Within DFT-r2SCAN, the perfect 60° dislocation in ZnSe (space group F-43m) (Burgers vector 1/2⟨110⟩, line along ⟨110⟩, glide plane (111), lowest core structure found, dipole array with cores 19 Å apart) (remark: not checked against measurements; the cell has little or no gap, so it may not be converged) is found to have a d_min(Zn-Se) at the Zn core of 2.35 Å, a max. Zn-Se bond length, Zn core of 2.65 Å, a minimum Zn-Zn bond length at the Zn core of 2.50 Å and a largest Zn–Zn bond distance at the Zn core of 2.55 Å.